Calculated properties

r²SCAN+rVV10 predicts that the reaction O-[C4H12NSi]* + MoO2Cl2 → O-MoO2Cl* + [C4H12NSi]Cl at a full inhibitor layer of bis(dimethylamino)dimethylsilane (bound by SiMe2(NMe2)2 + H* → SiC4H12N* + C2H7N; 2.0 per nm²), less one molecule per cell, on amorphous MoO3 with 4.1 OH per nm² (a model of molybdenum's native oxide) (1.46 nm² cell) (remark: one patch of a glass that a learned potential made) has an interatomic distance between the reacting silicon and chlorine atoms at the transition state of 2.39 Å, an interatomic distance between the reacting molybdenum and oxygen atoms at the transition state of 2.20 Å, an interatomic distance between the reacting silicon and oxygen atoms at the transition state of 1.97 Å and an interatomic distance between the reacting molybdenum and chlorine atoms at the transition state of 2.65 Å.
r²SCAN+rVV10 predicts that the reaction O-[C5H13O2Si]* + MoCl5 → O-MoCl4* + [C5H13O2Si]Cl at a full inhibitor layer of trimethoxy(propyl)silane (bound by Si(nPr)(OMe)3 + H* → SiC5H13O2* + CH4O; 2.0 per nm²), less one molecule per cell, on amorphous WO3 with 4.1 OH per nm² (a model of tungsten's native oxide) (1.46 nm² cell) (remark: an unconfirmed saddle; one patch of a glass that a learned potential made) has an interatomic distance between the reacting silicon and chlorine atoms at the transition state of 2.30 Å, an interatomic distance between the reacting molybdenum and oxygen atoms at the transition state of 4.43 Å, an interatomic distance between the reacting silicon and oxygen atoms at the transition state of 2.22 Å and an interatomic distance between the reacting molybdenum and chlorine atoms at the transition state of 2.54 Å.
r²SCAN+rVV10 predicts that the reaction O-[C3H7Cl2Si]* + HfCl4 → O-HfCl3* + [C3H7Cl2Si]Cl* at a full inhibitor layer of trichloro(propyl)silane (bound by Si(nPr)Cl3 + H* → SiC3H7Cl2* + HCl; 2.5 per nm²), less one molecule per cell, on a-HfO2 with an OH site density of 6.7 sites/nm² (1.19 nm² cell) (remark: an unconfirmed saddle; one patch of a glass that a learned potential made) has an interatomic distance between the reacting silicon and chlorine atoms at the transition state of 2.18 Å, an interatomic distance between the reacting hafnium and oxygen atoms at the transition state of 1.92 Å, an interatomic distance between the reacting silicon and oxygen atoms at the transition state of 2.45 Å and an interatomic distance between the reacting hafnium and chlorine atoms at the transition state of 3.68 Å.
r²SCAN+rVV10 predicts that the reaction O-[C3H9Si]* + HfCl4 → O-HfCl3* + [C3H9Si]Cl at a full inhibitor layer of (dimethylamino)trimethylsilane (bound by SiMe3(NMe2) + H* → SiC3H9* + C2H7N; 3.4 per nm²), less one molecule per cell, on Si(100)-(2×1), with one OH and one H on each dimer, and every OH on the same side of the row (1.18 nm² cell) has an interatomic distance between the reacting silicon and chlorine atoms at the transition state of 2.49 Å, an interatomic distance between the reacting hafnium and oxygen atoms at the transition state of 2.44 Å, an interatomic distance between the reacting silicon and oxygen atoms at the transition state of 2.03 Å and an interatomic distance between the reacting hafnium and chlorine atoms at the transition state of 2.57 Å.
r²SCAN+rVV10 predicts that the reaction O-[C3H9Si]* + GaCl3 → O-GaCl2* + [C3H9Si]Cl at a full inhibitor layer of (dimethylamino)trimethylsilane (bound by SiMe3(NMe2) + H* → SiC3H9* + C2H7N; 2.8 per nm²) on amorphous SiO2 with 4.1 OH per nm² (1.45 nm² cell) (remark: one patch of a glass that a learned potential made; the slab has a lower form) has an interatomic distance between the reacting silicon and chlorine atoms at the transition state of 2.61 Å, an interatomic distance between the reacting gallium and oxygen atoms at the transition state of 1.89 Å, an interatomic distance between the reacting silicon and oxygen atoms at the transition state of 2.37 Å and an interatomic distance between the reacting gallium and chlorine atoms at the transition state of 2.21 Å.